We ran r2SCAN on GdBeGa (P63/mmc, no. 194) and found that its shear modulus μ is 56 GPa and its Young's modulus E is 136 GPa.